When an intermediate minimum on the potential energy surface for the gas-phase ligand exchange Ti(CH3)Cl3 + AlH(CH3)2 → TiHCl3 + Al(CH3)3 (S = 0, new bonds formed and old bonds not yet broken) is calculated with ωB97X-D3(BJ), the r_Al–C (bond formed during the reaction) is 2.18 Å and the Mayer bond order of the new Al–C bond made by the reaction is 0.45.
We ran rev-vdW-DF2 on the reaction Zr(CH3O)(MeCp)2(CH2)* → Zr(CH3O)(MeCp)2* + CH2* on Al-terminated D023-ZrAl3(110) (remark: this method missed its lab check; no saddle, and the path may rise further) and found that its energy of the highest point on the proposed path relative to the adsorbed reactant is 1.15 eV.
We ran r2SCAN-D4//ωB97X-D3(BJ) on the VOCl2···CH3Cl product complex formed by gas-phase abstraction from VOCl3 by CH3 (spin-1/2 state) (remark: not checked against measurements) and found that its enthalpy relative to the separated reactants at 298 K is -63.2 kJ mol⁻¹.
We ran r2SCAN+rVV10 on the etch step (*Si)2(*SiCl)SiCl + FNO(g) → (*Si)(*SiCl)SiClF + *Si(NO) (FNO breaking the Si-Si back bond) on Cl-terminated Si(100)-(2×1) (one Cl per dimer atom) (supercell cross-section 1.18 nm²) (remark: not checked against measurements; other bonds change too) and found that its reaction energy ΔEr (product relative to isolated reactants) is -5.77 eV.